DFT results

* Cu vacancy on Al/Cu-terminated D513 Cu2Al3(11-20), unreconstructed: r2SCAN + transition-state theory with r2SCAN vibrations (remark: this method missed its lab check on pure metals' adatoms; this ideal face wouldn't be stable in equilibrium) log10 of the defect's own diffusion coefficient in cm²/s at 300 °C (along [001]) -12.7, log10 of the surface mass-transport diffusivity δD in cm³/s at 100 °C (along [001], stoichiometric crystal) -32.5, log10 of the surface mass-transport diffusivity δD in cm³/s at 300 °C (along [001], stoichiometric crystal) -24.3, log10 of the surface mass-transport diffusivity δD in cm³/s at 400 °C (along [001], stoichiometric crystal) -22.1
* tetragonal molybdenum silicide (Mo5Si3) (space group I4/mcm), V_Mo defect: RPBE + transition-state theory with r2SCAN vibrations (remark: the same calculation in r2SCAN missed its lab check on diffusion in compounds; a lower path may exist) log10 of the defect's own diffusion coefficient in cm²/s at 300 °C (in the basal plane) -36.9
* vacant surface lattice site on (311)-oriented fcc Cu, unreconstructed: PBEsol + transition-state theory with r2SCAN vibrations (remark: the same calculation in r2SCAN missed its lab check on pure metals' adatoms) log10 of the defect's own diffusion coefficient in cm²/s at 300 °C (along [0-11]) -7.3, log10 of the surface mass-transport diffusivity δD in cm³/s at 100 °C (along [0-11]) -22.2, log10 of the surface mass-transport diffusivity δD in cm³/s at 300 °C (along [0-11]) -17.9, log10 of the surface mass-transport diffusivity δD in cm³/s at 400 °C (along [0-11]) -16.8
* rhombohedral Al5Mo intermetallic (space group R-3c), Mo_Al-V_Al pair: r2SCAN + transition-state theory with r2SCAN vibrations (remark: this method missed its lab check on diffusion in compounds) log10 of the defect's own diffusion coefficient in cm²/s at 300 °C (along c) -21.3
* cubic PtAl intermetallic (space group P213), Al_Pt-V_Pt pair: PBEsol + transition-state theory with r2SCAN vibrations (remark: the same calculation in r2SCAN missed its lab check on diffusion in compounds) log10 of the defect's own diffusion coefficient in cm²/s at 300 °C -23.8
* LiAl (space group Fd-3m), Al vacancy: PBEsol + transition-state theory with r2SCAN vibrations (remark: the same calculation in r2SCAN missed its lab check on diffusion in compounds; its lowest form is Li vacancy plus Li on Al's site) log10 of the defect's own diffusion coefficient in cm²/s at 300 °C -12.5
* rhodium adatom on the silicon-terminated (110) face of B20-phase RhSi, non-reconstructed surface, lowest-γ termination: PBEsol + transition-state theory with r2SCAN vibrations (remark: the same calculation in r2SCAN missed its lab check on pure metals' adatoms; a lower path may exist) log10 of the defect's own diffusion coefficient in cm²/s at 300 °C (across [001]) -15.3, log10 of the surface mass-transport diffusivity δD in cm³/s at 100 °C (across [001], stoichiometric crystal) -48.0, log10 of the surface mass-transport diffusivity δD in cm³/s at 300 °C (across [001], stoichiometric crystal) -35.0, log10 of the surface mass-transport diffusivity δD in cm³/s at 400 °C (across [001], stoichiometric crystal) -31.4
* tetragonal Ru2Al3 intermetallic (space group I4/mmm), V_Ru–V_Al complex: RPBE + transition-state theory with r2SCAN vibrations (remark: the same calculation in r2SCAN missed its lab check on diffusion in compounds; a lower path may exist; uses lower magnetic states in which it wasn't relaxed) log10 of the defect's own diffusion coefficient in cm²/s at 300 °C (along c) -20.4
* hexagonal Al5W intermetallic (space group P6322), Al_i defect: RPBE + transition-state theory with r2SCAN vibrations (remark: the same calculation in r2SCAN missed its lab check on diffusion in compounds) log10 of the defect's own diffusion coefficient in cm²/s at 300 °C (in the basal plane) -3.3
* CaSi2 (space group R-3m), Ca-Si divacancy: PBEsol + transition-state theory with r2SCAN vibrations (remark: the same calculation in r2SCAN missed its lab check on diffusion in compounds; a lower path may exist) log10 of the defect's own diffusion coefficient in cm²/s at 300 °C (along c) -27.4
* orthorhombic nickel silicide (Ni2Si) (space group Pnma), Si_i defect: r2SCAN + transition-state theory with r2SCAN vibrations (remark: this method missed its lab check on diffusion in compounds; its lowest form is Si on Ni's site plus Ni interstitial) log10 of the defect's own diffusion coefficient in cm²/s at 300 °C (along b) -8.8
* Al adatom on Al-terminated fluorite PtAl2(111), non-reconstructed surface, lowest-γ termination: PBEsol + transition-state theory with r2SCAN vibrations (remark: the same calculation in r2SCAN missed its lab check on pure metals' adatoms) log10 of the defect's own diffusion coefficient in cm²/s at 300 °C -9.7, log10 of the surface mass-transport diffusivity δD in cm³/s at 100 °C (stoichiometric crystal) -25.0, log10 of the surface mass-transport diffusivity δD in cm³/s at 300 °C (stoichiometric crystal) -19.4, log10 of the surface mass-transport diffusivity δD in cm³/s at 400 °C (stoichiometric crystal) -17.8
* cubic ScAl intermetallic (space group Pm-3m), V_Sc defect: PBEsol + transition-state theory with r2SCAN vibrations (remark: the same calculation in r2SCAN missed its lab check on diffusion in compounds) log10 of the defect's own diffusion coefficient in cm²/s at 300 °C -14.8
* aluminum adatom on a (110)-oriented, Al/Ni-terminated surface of CsCl-structure NiAl, unreconstructed: PBEsol + transition-state theory with r2SCAN vibrations (remark: the same calculation in r2SCAN missed its lab check on pure metals' adatoms) log10 of the defect's own diffusion coefficient in cm²/s at 300 °C (across [001]) -7.7, log10 of the surface mass-transport diffusivity δD in cm³/s at 100 °C (across [001], stoichiometric crystal) -33.4, log10 of the surface mass-transport diffusivity δD in cm³/s at 300 °C (across [001], stoichiometric crystal) -25.1, log10 of the surface mass-transport diffusivity δD in cm³/s at 400 °C (across [001], stoichiometric crystal) -22.8
* orthorhombic palladium silicide (PdSi) (space group Pnma), Si_i defect: r2SCAN + transition-state theory with r2SCAN vibrations (remark: this method missed its lab check on diffusion in compounds; its lowest form is Si on Pd's site plus Pd interstitial) log10 of the defect's own diffusion coefficient in cm²/s at 300 °C (along c) -8.4
* Si vacancy on the Si/Zr-terminated (001) surface of C49 ZrSi2, unreconstructed: r2SCAN + transition-state theory with r2SCAN vibrations (remark: this method missed its lab check on pure metals' adatoms; this ideal face wouldn't be stable in equilibrium) log10 of the defect's own diffusion coefficient in cm²/s at 300 °C (along [100]) -10.5, log10 of the surface mass-transport diffusivity δD in cm³/s at 100 °C (along [100], stoichiometric crystal) -35.2, log10 of the surface mass-transport diffusivity δD in cm³/s at 300 °C (along [100], stoichiometric crystal) -26.4, log10 of the surface mass-transport diffusivity δD in cm³/s at 400 °C (along [100], stoichiometric crystal) -23.9
* Si vacancy on the Si/Ti-terminated (010) surface of FeB-type TiSi, unreconstructed: r2SCAN + transition-state theory with r2SCAN vibrations (remark: this method missed its lab check on pure metals' adatoms; uses lower magnetic states in which it wasn't relaxed; this ideal face wouldn't be stable in equilibrium) log10 of the defect's own diffusion coefficient in cm²/s at 300 °C (across [001]) -11.1, log10 of the surface mass-transport diffusivity δD in cm³/s at 100 °C (across [001], stoichiometric crystal) -41.8, log10 of the surface mass-transport diffusivity δD in cm³/s at 300 °C (across [001], stoichiometric crystal) -30.4, log10 of the surface mass-transport diffusivity δD in cm³/s at 400 °C (across [001], stoichiometric crystal) -27.2
* trigonal Pt2Al3 intermetallic (space group P-3m1), Al_i defect: RPBE + transition-state theory with r2SCAN vibrations (remark: the same calculation in r2SCAN missed its lab check on diffusion in compounds) log10 of the defect's own diffusion coefficient in cm²/s at 300 °C (along c) -7.0
* Al adatom on Al/Nb-terminated D022 Al3Nb(112), unreconstructed: RPBE + transition-state theory with r2SCAN vibrations (remark: the same calculation in r2SCAN missed its lab check on pure metals' adatoms; uses lower magnetic states in which it wasn't relaxed) log10 of the defect's own diffusion coefficient in cm²/s at 300 °C (along [11-1]) -4.0, log10 of the surface mass-transport diffusivity δD in cm³/s at 100 °C (along [11-1], stoichiometric crystal) -22.3, log10 of the surface mass-transport diffusivity δD in cm³/s at 300 °C (along [11-1], stoichiometric crystal) -17.9, log10 of the surface mass-transport diffusivity δD in cm³/s at 400 °C (along [11-1], stoichiometric crystal) -16.7
* missing aluminum atom on the C2/m CuAl(20-1) surface terminated by a mixed aluminum–copper layer, ideal cut, cell with β = 125°: r2SCAN + transition-state theory with r2SCAN vibrations (remark: this method missed its lab check on pure metals' adatoms; a lower form of the defect may exist; another, rearranged cut of this plane is lower; this ideal face wouldn't be stable in equilibrium) log10 of the defect's own diffusion coefficient in cm²/s at 300 °C (across [0-10]) -9.0, log10 of the surface mass-transport diffusivity δD in cm³/s at 100 °C (across [0-10], stoichiometric crystal) -34.9, log10 of the surface mass-transport diffusivity δD in cm³/s at 300 °C (across [0-10], stoichiometric crystal) -25.6, log10 of the surface mass-transport diffusivity δD in cm³/s at 400 °C (across [0-10], stoichiometric crystal) -23.1
* the Ca vacancy on Ca/Si-terminated CrB-type CaSi(001), ideal cut: RPBE + transition-state theory with r2SCAN vibrations (remark: the same calculation in r2SCAN missed its lab check on pure metals' adatoms; its lowest form is Si vacancy plus Si on Ca's site; a lower path may exist; this ideal face wouldn't be stable in equilibrium) log10 of the defect's own diffusion coefficient in cm²/s at 300 °C (across [100]) -20.0
* Al vacancy on Al-terminated L12 Al3Sc(210), non-reconstructed surface, lowest-γ termination: r2SCAN + transition-state theory with r2SCAN vibrations (remark: this method missed its lab check on pure metals' adatoms; its lowest form is 2 × Al vacancy plus Al adatom; a lower path may exist; a lower form of the defect may exist; uses lower magnetic states in which it wasn't relaxed; this ideal face wouldn't be stable in equilibrium) log10 of the defect's own diffusion coefficient in cm²/s at 300 °C (across [001]) -13.8
* orthorhombic ruthenium silicide (Ru2Si) (space group Pnma), V_Ru–V_Si complex: PBEsol + transition-state theory with r2SCAN vibrations (remark: the same calculation in r2SCAN missed its lab check on diffusion in compounds; its lowest form is 2 × Ru vacancy plus Ru on Si's site; a lower path may exist) log10 of the defect's own diffusion coefficient in cm²/s at 300 °C (along b) -18.5
* Al adatom on Al-terminated θ-CuAl2(110), as-cleaved surface cell kept, top atoms shifted to the lowest minimum found: r2SCAN + transition-state theory with r2SCAN vibrations (remark: this method missed its lab check on pure metals' adatoms) log10 of the defect's own diffusion coefficient in cm²/s at 300 °C (along [1-11]) -8.8, log10 of the surface mass-transport diffusivity δD in cm³/s at 100 °C (along [1-11], stoichiometric crystal) -24.9, log10 of the surface mass-transport diffusivity δD in cm³/s at 300 °C (along [1-11], stoichiometric crystal) -20.2, log10 of the surface mass-transport diffusivity δD in cm³/s at 400 °C (along [1-11], stoichiometric crystal) -18.8